First-principles data

Formula & Symmetry & Theory & Formation enthalpy [eV/atom] \\
\hline
Rb2OsBr6 & Fm-3m & DFT-LDA & -1.2 \\